DFT results

When CaLaMnNbO₆ (Pc) is calculated with r²SCAN+U, the elastic constant (C44) is 83.9 GPa, the elastic constant (C55) is 70.5 GPa, the elastic constant (C66) is 56.1 GPa, the elastic constant (C15) is 2.1 GPa, the elastic constant (C25) is -5.6 GPa and the elastic constant (C35) is 6.0 GPa.
We ran r²SCAN+rVV10 on AsI₃F₆ (P-1) and found that its elastic constant (C45) is -0.4 GPa, its elastic constant (C46) is -0.1 GPa and its elastic constant (C56) is -0.9 GPa.
When K₂MnV₄O₁₂ (P2₁/c) is calculated with r²SCAN+U, the elastic constant (C44) is 24.6 GPa, the elastic constant (C55) is 25.5 GPa, the elastic constant (C66) is 25.0 GPa, the elastic constant (C15) is 12.5 GPa, the elastic constant (C25) is 0.7 GPa and the elastic constant (C35) is 4.2 GPa.
When silver(II) oxide (I4₁/a) is calculated with r²SCAN, the elastic constant (C16) is 2.0 GPa.
We ran r²SCAN on La₂ZnIn₂ (C2/m) and found that its elastic constant (C11) is 85.3 GPa, its elastic constant (C12) is 38.3 GPa, its elastic constant (C13) is 28.2 GPa, its elastic constant (C22) is 102 GPa, its elastic constant (C23) is 35.3 GPa and its elastic constant (C33) is 97.8 GPa.
When CaIrAl₄ (Pmma) is calculated with r²SCAN, the elastic constant (C11) is 143 GPa, the elastic constant (C12) is 73.0 GPa, the elastic constant (C13) is 48.5 GPa, the elastic constant (C22) is 162 GPa, the elastic constant (C23) is 53.0 GPa and the elastic constant (C33) is 144 GPa.
When cubic SrRuO3 (Pm-3m) is calculated with r²SCAN, the elastic constant (C11) is 360 GPa, the elastic constant (C12) is 96.0 GPa and the elastic constant (C44) is 76.5 GPa.
When Ba2ZnSe3 (Pnma) is calculated with r²SCAN+rVV10, the elastic constant (C11) is 60.6 GPa, the elastic constant (C12) is 31.6 GPa, the elastic constant (C13) is 29.0 GPa, the elastic constant (C22) is 75.8 GPa, the elastic constant (C23) is 23.5 GPa and the elastic constant (C33) is 77.3 GPa.
We ran r²SCAN on V₂MnCo (P4/mmm) and found that its elastic constant (C11) is 350 GPa, its elastic constant (C12) is 91.1 GPa, its elastic constant (C13) is 117 GPa, its elastic constant (C33) is 337 GPa, its elastic constant (C44) is 96.3 GPa and its elastic constant (C66) is 113 GPa.
When Cu2GeS3 (Imm2) is calculated with r²SCAN, the elastic constant (C44) is 51.9 GPa, the elastic constant (C55) is 50.1 GPa and the elastic constant (C66) is 23.2 GPa.
We ran r²SCAN on K₆PuO₆ (R-3) and found that its elastic constant (C11) is 70.5 GPa, its elastic constant (C12) is 19.9 GPa, its elastic constant (C13) is 20.9 GPa, its elastic constant (C33) is 20.5 GPa, its elastic constant (C44) is 27.2 GPa and its elastic constant (C14) is 6.9 GPa.
When MgGa₃Al₂ (Cmmm) is calculated with r²SCAN, the elastic constant (C11) is 76.7 GPa, the elastic constant (C12) is 54.7 GPa, the elastic constant (C13) is 52.2 GPa, the elastic constant (C22) is 96.6 GPa, the elastic constant (C23) is 50.2 GPa and the elastic constant (C33) is 101 GPa.
We ran r²SCAN on Ca2Ni2In (Immm) and found that its elastic constant (C44) is 22.8 GPa, its elastic constant (C55) is 30.0 GPa and its elastic constant (C66) is 34.2 GPa.
We ran r²SCAN+rVV10 on Sn₅Se₆ (C2/m) and found that its elastic constant (C44) is 33.7 GPa, its elastic constant (C55) is 32.0 GPa, its elastic constant (C66) is 20.9 GPa, its elastic constant (C15) is -15.2 GPa, its elastic constant (C25) is 12.1 GPa and its elastic constant (C35) is -4.4 GPa.
When Y2FeRh2Ir2B4 (Fmmm) is calculated with r²SCAN, the elastic constant (C11) is 434 GPa, the elastic constant (C12) is 99.5 GPa, the elastic constant (C13) is 111 GPa, the elastic constant (C22) is 314 GPa, the elastic constant (C23) is 148 GPa and the elastic constant (C33) is 416 GPa.
We ran r²SCAN+rVV10 on CuP₄Se₃Cl (P2₁/c) and found that its elastic constant (C44) is 11.9 GPa, its elastic constant (C55) is 11.2 GPa, its elastic constant (C66) is 1.3 GPa, its elastic constant (C15) is 2.3 GPa, its elastic constant (C25) is -1.6 GPa and its elastic constant (C35) is -3.3 GPa.
When C₂₈H₂₈CoN₂O₁₂ (P-1) is calculated with r²SCAN+rVV10, the elastic constant (C24) is -11.5 GPa, the elastic constant (C25) is -5.9 GPa, the elastic constant (C26) is 4.8 GPa, the elastic constant (C34) is -18.6 GPa, the elastic constant (C35) is -7.2 GPa and the elastic constant (C36) is 6.5 GPa.
When α-Na₃Sc₂(PO₄)₃ is calculated with r²SCAN, the elastic constant (C44) is 45.7 GPa, the elastic constant (C55) is 62.9 GPa, the elastic constant (C66) is 53.3 GPa, the elastic constant (C15) is 14.2 GPa, the elastic constant (C25) is -7.2 GPa and the elastic constant (C35) is 6.3 GPa.
When Zr₄NS₅ (C2/m) is calculated with r²SCAN, the elastic constant (C11) is 190 GPa, the elastic constant (C12) is 33.8 GPa, the elastic constant (C13) is 26.6 GPa, the elastic constant (C22) is 202 GPa, the elastic constant (C23) is 49.9 GPa and the elastic constant (C33) is 143 GPa.
We ran r²SCAN on CsCl-type LuMg and found that its elastic constant (C11) is 63.8 GPa, its elastic constant (C12) is 39.7 GPa and its elastic constant (C44) is 53.6 GPa.
We ran r²SCAN+U on CsVP₂O₇ (P2₁/c) and found that its elastic constant (C46) is -1.1 GPa.
When BaMg₃Ge₂ (C2/m) is calculated with r²SCAN, the elastic constant (C44) is 42.3 GPa, the elastic constant (C55) is 30.0 GPa, the elastic constant (C66) is 31.4 GPa, the elastic constant (C15) is -0.4 GPa, the elastic constant (C25) is -5.4 GPa and the elastic constant (C35) is -1.4 GPa.
When C₅H₈N₄O₄ (Cc) is calculated with r²SCAN+rVV10, the elastic constant (C11) is 30.1 GPa, the elastic constant (C12) is 19.7 GPa, the elastic constant (C13) is 23.9 GPa, the elastic constant (C22) is 26.0 GPa, the elastic constant (C23) is 13.4 GPa and the elastic constant (C33) is 33.4 GPa.
We ran r²SCAN on Ce₂Fe₁₂P₇ (P-6) and found that its elastic constant (C11) is 307 GPa, its elastic constant (C12) is 87.9 GPa, its elastic constant (C13) is 63.4 GPa, its elastic constant (C33) is 251 GPa and its elastic constant (C44) is 121 GPa.
When Ge₂ON₂ (Cc) is calculated with r²SCAN, the elastic constant (C44) is 63.1 GPa, the elastic constant (C55) is 80.0 GPa, the elastic constant (C66) is 59.7 GPa, the elastic constant (C15) is -34.5 GPa, the elastic constant (C25) is -2.9 GPa and the elastic constant (C35) is -28.8 GPa.
We ran r²SCAN on CaGe₂S₄ (Pnma) and found that its elastic constant (C44) is 23.5 GPa, its elastic constant (C55) is 23.3 GPa and its elastic constant (C66) is 16.0 GPa.
When Ca₃Ga₃Al (C2/m) is calculated with r²SCAN, the elastic constant (C44) is 40.5 GPa, the elastic constant (C55) is 34.3 GPa, the elastic constant (C66) is 35.3 GPa, the elastic constant (C15) is 0.0 GPa, the elastic constant (C25) is 0.9 GPa and the elastic constant (C35) is 0.0 GPa.
When ordered Mg₀.₅Cd₀.₅Te (P-4m2) is calculated with r²SCAN+rVV10, the elastic constant (C11) is 62.3 GPa, the elastic constant (C12) is 24.5 GPa, the elastic constant (C13) is 35.1 GPa, the elastic constant (C33) is 49.9 GPa, the elastic constant (C44) is 18.8 GPa and the elastic constant (C66) is 8.0 GPa.
We ran r²SCAN+U on ZnCrO₃ (C2/c) and found that its elastic constant (C11) is 248 GPa, its elastic constant (C12) is 136 GPa, its elastic constant (C13) is 119 GPa, its elastic constant (C22) is 295 GPa, its elastic constant (C23) is 127 GPa and its elastic constant (C33) is 308 GPa.
We ran r²SCAN+rVV10 on GaGe₂Sb (I-42d) and found that its elastic constant (C11) is 97.8 GPa, its elastic constant (C12) is 42.2 GPa, its elastic constant (C13) is 40.5 GPa, its elastic constant (C33) is 99.1 GPa, its elastic constant (C44) is 50.0 GPa and its elastic constant (C66) is 50.7 GPa.
When CrCoIrAl (F-43m) is calculated with r²SCAN, the elastic constant (C11) is 292 GPa, the elastic constant (C12) is 195 GPa and the elastic constant (C44) is 167 GPa.
We ran r²SCAN on ScNi5Ga7 (Imm2) and found that its elastic constant (C44) is 68.6 GPa, its elastic constant (C55) is 62.4 GPa and its elastic constant (C66) is 68.5 GPa.